cubic Mg2NiCu (Fm-3m, cubic), (110)-oriented surface, 8.7 Å slab | r2SCAN+rVV10 (remark: doubtful: it includes the strain energy of another functional's geometry) | surface energy 1.3 J/m²
orthorhombic IrRh (Pmmn, orthorhombic), (100)-oriented surface, 12.1 Å slab | HSE06 (remark: doubtful: it includes the strain energy of another functional's geometry) | surface energy 3.0 J/m²